Simulation summary

vanadium oxide (V8O9) (P-1, #2) | r²SCAN+U | largest atomic moment 2.07 μB | size of the spin polarisation at Fermi level 0.0 % | lead of parallel spins over the best other order -244 meV per magnetic atom
sodium nickel oxide (Na4NiO4) (P-1, #2) | r²SCAN | largest atomic moment 1.14 μB | magnetisation 0.20 T
CoV2O5F2 (Pnc2, #30) | r²SCAN+U | largest atomic moment 2.60 μB | magnetisation 0.00 T | lead of parallel spins over the best other order -14 meV per magnetic atom
CeCo4P2 (Cmmm) | r²SCAN | largest atomic moment 1.75 μB | magnetisation 0.64 T | size of the spin polarisation at Fermi level 59 %